{"compound": "strontium- and tantalum-codoped HfO2, space group Pbcn (No. 60), cation-site fractions 6.25% Sr and 12.5% Ta", "system": "stress-free, one quasi-random Hf26Ta4Sr2O64 cell", "method": "r²SCAN+rVV10", "mean Bader charge of Ta [e]": 3.04, "mean Bader charge of Hf [e]": 2.73, "mean Bader charge of Sr [e]": 1.61, "mean Bader charge of O [e]": -1.35}